DFT results

We ran r²SCAN on tetragonal Mn2PtCu (I-4m2, no. 119) and found that its magnetic moment is 0.00 μB per atom.

When 27R-SiC is calculated with r²SCAN, the r2SCAN Eg w/o SOC is 2.39 eV. As measured, SiC (6H, P63mc) has a band gap of 2.9 eV (298 K).

When tetragonal Rb2TcCl6 (I4/mmm, no. 139) is calculated with r2SCAN+rVV10, the NN Tc–Cl separation is 2.36 Å and the NN Rb–Cl separation is 3.49 Å.

When cubic YScFe4 (F-43m, no. 216) is calculated with r²SCAN, the local magnetic moment on Y is -0.52 μB, the local magnetic moment on Sc is -0.80 μB and the local magnetic moment on Fe is 2.54 μB.

When monoclinic Pt3CuSn (C2/c, no. 15) is calculated with r²SCAN, the theoretical fundamental gap including spin–orbit effects is 0.00 eV.

When monoclinic AuInAs2 (P2/m, no. 10) is calculated with r²SCAN, the In-site Vzz is -3.43 ×10²¹ V/m², the In quadrupolar asymmetry parameter ηQ is 0.89, the unsigned quadrupole coupling constant (QCC) of In is 64.0 MHz, the frequency of the uppermost In NQR line is 9.94 MHz, the As-site Vzz is 6.81 ×10²¹ V/m² and the As quadrupolar asymmetry parameter ηQ is 0.15.

We ran r²SCAN on tetragonal W4Cr3 (I4/mmm, no. 139) and found that its average Bader charge of W is -0.20 e and its average Bader charge of Cr is 0.27 e.

When tetragonal PtZnGa (P42/mmc, no. 131) is calculated with r²SCAN, the Pt-5d N(EF) per eV per Pt atom is 0.22, the Zn-3d N(EF) per eV per Zn atom is 0.011, the Ga-4s N(EF) per eV per Ga atom is 0.073 and the Ga-4p N(EF) per eV per Ga atom is 0.49.

When orthorhombic Ba3Pd (Imm2, no. 44) is calculated with r2SCAN+rVV10, the 5p-projected electron count per Ba site in the occupied bands is 6.0, the barycentre of the filled part of the Ba 5p band referenced to the Fermi energy is -14.47 eV, the 4d-projected electron count per Pd site in the occupied bands is 9.7 and the barycentre of the filled part of the Pd 4d band referenced to the Fermi energy is -2.86 eV.

We ran r2SCAN+rVV10 shifted to the HSE06 gap on orthorhombic GaBr2 (Pnna, no. 52) and found that its absorption threshold for vertical transitions at α = 1 μm⁻¹ is 4.12 eV, its theoretical absorption onset energy minus bandgap is 0.41 eV, its absorption threshold for vertical transitions at α = 10 μm⁻¹ is 4.33 eV, its direct optical absorption coefficient α at λ = 589 nm is 0.00 per μm and its ideal solar cell efficiency for a 0.5 μm thick absorber with direct absorption only is 0.1 %.

When bonattite (CuSO4·3H2O) is calculated with r²SCAN, the second-order elastic constant C11 is 58.5 GPa, the second-order elastic constant C12 is 30.4 GPa, the second-order elastic constant C13 is 37.4 GPa, the second-order elastic constant C22 is 61.2 GPa, the second-order elastic constant C23 is 26.5 GPa and the second-order elastic constant C33 is 118 GPa.

When tetragonal MgPt9Al2 (P4/mmm, no. 123) is calculated with r²SCAN, the NN Pt–Al separation is 2.72 Å, the NN Pt–Pt separation is 2.74 Å and the NN Mg–Pt separation is 2.76 Å.